Computed values

Q: What does r²SCAN+rVV10+SOC give for the (11-20) surface of LaYZn2In2 (P-3m1) (9.3 Å film)?
A: The work function is 3.75 eV.

Q: What does MS-PBEl give for the (1 1 0) facet of HfTi2C2N (I4mm) (4.4 Å film)?
A: The work function is 2.84 eV.